DFT results

At the r2SCAN level, MgCo4P12O36 (P1) shows an elongation of the equilibrium shape of 1.13, a flatness of the equilibrium shape of 1.67, a share of the equilibrium shape on its main form of face of 34 %, a mean surface energy of the equilibrium shape of 0.727 J/m², a formation energy of a 5 nm particle of -2.080 eV per atom and a sphericity of the equilibrium shape of 0.84.
At the r2SCAN level, Ti4RuAg (P4/mmm) shows an elongation of the equilibrium shape of 1, a flatness of the equilibrium shape of 1.44, a share of the equilibrium shape on its main form of face of 29.9 %, a mean surface energy of the equilibrium shape of 1.97 J/m², a formation energy of a 5 nm particle of -0.035 eV per atom and a sphericity of the equilibrium shape of 0.92.
At the r2SCAN level, Mg(BF4)F (C2/c) shows an elongation of the equilibrium shape of 2.14, a flatness of the equilibrium shape of 1.15, a share of the equilibrium shape on its main form of face of 64 %, a mean surface energy of the equilibrium shape of 0.36 J/m², a formation energy of a 5 nm particle of -3.353 eV per atom and a sphericity of the equilibrium shape of 0.81.
According to r2SCAN+rVV10, GeSi2Se6 (C2/c) has an elongation of the equilibrium shape of 1.19, a flatness of the equilibrium shape of 1.404, a mean surface energy of the equilibrium shape of 0.42 J/m², a formation energy of a 5 nm particle of -0.291 eV per atom and a sphericity of the equilibrium shape of 0.90.
According to r2SCAN, Ti2SnN (P63/mmc) has an elongation of the equilibrium shape of 1.28, a flatness of the equilibrium shape of 1, a share of the equilibrium shape on its main form of face of 42 %, a mean surface energy of the equilibrium shape of 1.358 J/m², a formation energy of a 5 nm particle of -1.004 eV per atom and a sphericity of the equilibrium shape of 0.94.
According to r2SCAN, YSbO4 (P-1) has an elongation of the equilibrium shape of 1.15, a flatness of the equilibrium shape of 1.11, a share of the equilibrium shape on its main form of face of 21 %, a mean surface energy of the equilibrium shape of 1.32 J/m², a formation energy of a 5 nm particle of -2.491 eV per atom and a sphericity of the equilibrium shape of 0.89.
According to r2SCAN+rVV10, MnTi3Se6 (R-3) has an elongation of the equilibrium shape of 1, a flatness of the equilibrium shape of 1.16, a share of the equilibrium shape on its main form of face of 42 %, a mean surface energy of the equilibrium shape of 0.61 J/m², a formation energy of a 5 nm particle of -1.176 eV per atom and a sphericity of the equilibrium shape of 0.91.
At the r2SCAN level, Ti3ZnN (Cmcm) shows an elongation of the equilibrium shape of 1.04, a flatness of the equilibrium shape of 1.168, a share of the equilibrium shape on its main form of face of 30 %, a mean surface energy of the equilibrium shape of 2.17 J/m², a formation energy of a 5 nm particle of -0.772 eV per atom and a sphericity of the equilibrium shape of 0.94.
At the r2SCAN level, Y2MoO6 (C2/c) shows an elongation of the equilibrium shape of 1.16, a flatness of the equilibrium shape of 1.07, a share of the equilibrium shape on its main form of face of 30 %, a mean surface energy of the equilibrium shape of 0.97 J/m², a formation energy of a 5 nm particle of -3.109 eV per atom and a sphericity of the equilibrium shape of 0.92.
According to r2SCAN+rVV10, K2NaGaAs2 (Ibam) has an elongation of the equilibrium shape of 1.05, a flatness of the equilibrium shape of 1.753, a share of the equilibrium shape on its main form of face of 47 %, a mean surface energy of the equilibrium shape of 0.38 J/m², a formation energy of a 5 nm particle of -0.558 eV per atom and a sphericity of the equilibrium shape of 0.88.
According to r2SCAN+rVV10, paralstonite BaCa(CO3)2 has an elongation of the equilibrium shape of 1, a flatness of the equilibrium shape of 1.19, a share of the equilibrium shape on its main form of face of 60 %, a mean surface energy of the equilibrium shape of 0.71 J/m², a formation energy of a 5 nm particle of -2.412 eV per atom and a sphericity of the equilibrium shape of 0.93.
At the r2SCAN level, SrNi2Ge2 (I4/mmm) shows an elongation of the equilibrium shape of 1, a flatness of the equilibrium shape of 1.28, a share of the equilibrium shape on its main form of face of 55 %, a mean surface energy of the equilibrium shape of 0.98 J/m², a formation energy of a 5 nm particle of -0.380 eV per atom and a sphericity of the equilibrium shape of 0.93.
At the r2SCAN+rVV10 level, Y5BTe4 (I4/m) shows an elongation of the equilibrium shape of 1, a flatness of the equilibrium shape of 1.125, a share of the equilibrium shape on its main form of face of 36 %, a mean surface energy of the equilibrium shape of 0.69 J/m², a formation energy of a 5 nm particle of -1.210 eV per atom and a sphericity of the equilibrium shape of 0.85.
According to r2SCAN, trirutile V2WO6 has an elongation of the equilibrium shape of 1.52, a flatness of the equilibrium shape of 1, a share of the equilibrium shape on its main form of face of 61 %, a mean surface energy of the equilibrium shape of 1.05 J/m², a formation energy of a 5 nm particle of -2.446 eV per atom and a share of the equilibrium shape on {001} of 4.3 %.
According to r2SCAN, Hf4N3 (R3m) has an elongation of the equilibrium shape of 1.11, a flatness of the equilibrium shape of 1, a share of the equilibrium shape on its main form of face of 52.6 %, a mean surface energy of the equilibrium shape of 2.00 J/m², a formation energy of a 5 nm particle of -1.428 eV per atom and a sphericity of the equilibrium shape of 0.92.
At the r2SCAN+rVV10 level, Cu2HgSnS4 (I-42m) shows an elongation of the equilibrium shape of 1, a flatness of the equilibrium shape of 1.16, a share of the equilibrium shape on its main form of face of 29 %, a mean surface energy of the equilibrium shape of 0.573 J/m², a formation energy of a 5 nm particle of -0.293 eV per atom and a sphericity of the equilibrium shape of 0.95.
According to r2SCAN+rVV10, Y2Bi2O (C2/m) has an elongation of the equilibrium shape of 1.09, a flatness of the equilibrium shape of 1.381, a share of the equilibrium shape on its main form of face of 24 %, a mean surface energy of the equilibrium shape of 0.78 J/m², a formation energy of a 5 nm particle of -1.691 eV per atom and a sphericity of the equilibrium shape of 0.90.
According to r2SCAN, Y4ZrSi3 (P-31m) has an elongation of the equilibrium shape of 1, a flatness of the equilibrium shape of 1.16, a share of the equilibrium shape on its main form of face of 20 %, a mean surface energy of the equilibrium shape of 1.35 J/m², a formation energy of a 5 nm particle of -0.523 eV per atom and a sphericity of the equilibrium shape of 0.97.
According to r2SCAN+rVV10, olivine-type Ca2SiS4 has an elongation of the equilibrium shape of 1.08, a flatness of the equilibrium shape of 1.043, a share of the equilibrium shape on its main form of face of 33 %, a mean surface energy of the equilibrium shape of 0.68 J/m², a formation energy of a 5 nm particle of -1.643 eV per atom and a sphericity of the equilibrium shape of 0.94.
At the r2SCAN+rVV10 level, ScTe2 (P-3m1) shows an elongation of the equilibrium shape of 1, a flatness of the equilibrium shape of 1.8, a share of the equilibrium shape on its main form of face of 53 %, a mean surface energy of the equilibrium shape of 0.31 J/m², a formation energy of a 5 nm particle of -0.962 eV per atom and a sphericity of the equilibrium shape of 0.88.
According to r2SCAN+rVV10, La2Rh2In (P4/mbm) has an elongation of the equilibrium shape of 1, a flatness of the equilibrium shape of 1.12, a share of the equilibrium shape on its main form of face of 33 %, a mean surface energy of the equilibrium shape of 1.138 J/m², a formation energy of a 5 nm particle of -0.565 eV per atom and a sphericity of the equilibrium shape of 0.96.
According to r2SCAN, BaPbO2 (C2/c) has an elongation of the equilibrium shape of 1.31, a flatness of the equilibrium shape of 1.17, a share of the equilibrium shape on its main form of face of 31 %, a mean surface energy of the equilibrium shape of 0.32 J/m², a formation energy of a 5 nm particle of -1.982 eV per atom and a sphericity of the equilibrium shape of 0.872.
At the r2SCAN+rVV10 level, Y5Tl3 (P63/mcm) shows an elongation of the equilibrium shape of 1, a flatness of the equilibrium shape of 1.17, a share of the equilibrium shape on its main form of face of 22 %, a mean surface energy of the equilibrium shape of 1.219 J/m², a formation energy of a 5 nm particle of -0.213 eV per atom and a sphericity of the equilibrium shape of 0.98.
At the r2SCAN level, Y3Se4 (I4/mmm) shows an elongation of the equilibrium shape of 1.27, a flatness of the equilibrium shape of 1, a share of the equilibrium shape on its main form of face of 72 %, a mean surface energy of the equilibrium shape of 0.519 J/m², a formation energy of a 5 nm particle of -2.007 eV per atom and a sphericity of the equilibrium shape of 0.80.